First-principles data

[PET-MAD-S 1.6 (machine-learned potential)] monoclinic TaNb5S8 (Pm, no. 6): modulus of rigidity (Hill average) = 54.41 GPa, Young's modulus (Voigt–Reuss–Hill average) = 135.1 GPa, highest Gamma-point phonon wavenumber of the calculated cell = 393.7 cm⁻¹, mixing enthalpy with respect to P63/m Nb3S4 and P63/m Ta3S4 = -1.066 meV/atom, νH = 0.241, speed of sound (longitudinal, polycrystalline) = 5.388 km/s
[r2SCAN+rVV10] monoclinic phosphorus pentasulfide (P2S5) (C2/c, no. 15): calculated largest gap near EF = 2.016 eV, calculated E_LUMO − E_HOMO = 2.016 eV
[r2SCAN meta-GGA] monoclinic Ga3TeSeS (Cm, no. 8), 2D sheet, 1 layer (remark: doubtful: it includes the strain energy of another functional's geometry): formation energy per atom = -0.61 eV atom⁻¹
[r2SCAN meta-GGA] tetragonal BaMg2AuSi (I4mm, no. 107): average DOS within approximately ±0.2 eV of the Fermi level = 0.380 states/eV per atom
[HSE06 hybrid DFT] tetragonal V2Pd5Au (I4/mmm, no. 139) (remark: not the ground state): average DOS within approximately ±0.4 eV of the Fermi level = 0.249 states/eV per atom, spin polarization near EF = 22.33 %, largest on-site spin moment = 2.008 μB
[DFT (PBEsol)] (10-10)-oriented rhombohedral Mg3VRh4 surface (R-3m, no. 166), 5.0 Å film: average DOS within approximately ±0.2 eV of the Fermi level = 0.697 states/eV per atom
[DFT (PBEsol)] Ti8Ta8C15N (Fmm2): average DOS within approximately ±0.4 eV of the Fermi level = 0.279 states/eV per atom
[HSE12] Pt5NiCu4 (P4/mmm), (110) surface, 7.7 Å film: calculated Eg = 0.00 eV
[DFT-LDA] Al2S2Se (C2/m), sheet, 1 layer (remark: doubtful): electron affinity = 3.61 eV
[DFT (PBEsol)] Ba2AuSb, thin film exposing the (110) face, about 12 Å thick (on the ordered crystal's own axes): E_vac − E_VBM = 3.08 eV
[DD-RSH-CAM] monoclinic CdHg2S3 (C2, no. 5): calculated largest gap near EF = 2.430 eV, calculated E_LUMO − E_HOMO = 2.430 eV
[r2SCAN+rVV10] triclinic Fe3Al2Si3 (P-1, no. 2), Zr at the Al position (13-fold site), 1 in 8 (remark: doubtful): net magnetic moment of the simulation cell (spin only) = 1 μB, largest on-site spin moment = 1.044 μB